{"formula": "monoclinic CaFeOS", "sg": "P21", "case": "+1.2% biaxial strain in the (100) plane", "xc": "HSE", "magnetic moment per atom [μB per atom]": 0.00}
{"formula": "orthorhombic KRbCrH5", "sg": "Pmmm", "xc": "HISS", "remark": "not the ground state", "magnetic moment per atom [μB per atom]": 0.38}
{"formula": "cubic VAu7", "sg": "Fm-3m", "xc": "vdW-DF-cx", "magnetic moment per atom [μB per atom]": 0.43}
{"formula": "Nb3Fe3Ni3InGa2", "sg": "Imm2", "xc": "MS-B86bl", "magnetic moment per atom [μB per atom]": 0.50}